Computed values

- ZrOs2Sn in Fm-3m: DFT-LDA shear modulus (Hill average) 120.0 GPa, Young's modulus (Hill average) 309.9 GPa, elastic constant C11 394.3 GPa, elastic constant C12 173.7 GPa, elastic constant C44 126.9 GPa
- boron(III) chloride in P63/m, No. 176, at 8 GPa: rev-vdW-DF2 shear modulus (Hill average) 24.17 GPa, Young's modulus (Hill average) 62.47 GPa, elastic constant C11 101.5 GPa, elastic constant C12 30.50 GPa, elastic constant C13 27.79 GPa
- CsTlIn2ICl3 in P1, No. 1, P1 order with 45% unlike pairs: LAK computed band gap 2.65 eV
- Ni4Au3In3 in P2/m, No. 10: DFT (PBEsol) density of states within about 0.2 eV of the Fermi level 0.545 states/eV per atom, shear modulus (Hill average) 38.38 GPa, Young's modulus (Hill average) 105.1 GPa, Poisson's ratio (Hill average) 0.370, longitudinal speed of sound in a polycrystal 3.952 km/s, transverse speed of sound in a polycrystal 1.797 km/s
- CsKI2O6 in Pm, No. 6, +1.5% biaxial strain in the (001) plane, other dimensions held: DD-RSH-CAM computed band gap 6.02 eV
- SrAu2B2 in Fddd, No. 70: HSE06 hybrid DFT density of states within about 0.2 eV of the Fermi level 0.297 states/eV per atom
- Cd3Cu2O5 in Immm: DFT (PBEsol) density of states within about 0.2 eV of the Fermi level 0.256 states/eV per atom
- Sn2MnReO6 in Fm-3m, No. 225: DFT (PBEsol) (remark: doubtful) density of states within about 0.2 eV of the Fermi level 0.376 states/eV per atom, spin polarisation near the Fermi level -12.27 %, largest spin moment on one atom 3.011 μB